- bare Ru(0001) versus amorphous HfO2 with 6.7 OH per nm², initial uptake of RuO4 with no inhibitor, precursor at 10 Pa: transition-state theory on rev-vdW-DF2//r²SCAN+rVV10 (no better than guessing on published processes) (remark: this method missed its lab check on sticking probabilities; first steps on ideal surfaces, not a film's selectivity; one patch of a glass that a learned potential made; the limits are for a further step that takes 1 s or no time; this approach missed its lab check on selectivity; uptake on Ru(0001) may be too high) lower bound on the uptake rate on Ru(0001) relative to that on HfO2 at 150 °C, as log10 12.6, lower bound on the uptake rate on Ru(0001) relative to that on HfO2 at 250 °C, as log10 11.1, lower bound on the uptake rate on Ru(0001) relative to that on HfO2 at 350 °C, as log10 10.0, upper limit of the common logarithm of the uptake rate on Ru(0001) divided by that on HfO2, 150 °C 21.7, upper limit of the common logarithm of the uptake rate on Ru(0001) divided by that on HfO2, 250 °C 21.0, upper limit of the common logarithm of the uptake rate on Ru(0001) divided by that on HfO2, 350 °C 20.5